First-principles data

TaO2(OH) (P1) by r2SCAN -> electron effective mass for density of states calculations 1.6 m_0, effective density of states for electrons at room temperature 5.1e+19 cm^-3, energy separation to the next conduction band 0.10 eV, effective mass (holes) 3.1 m_0, valence band DOS mass 3.4 m_0, effective DOS N_v (T = 300 K) 1.6e+20 cm^-3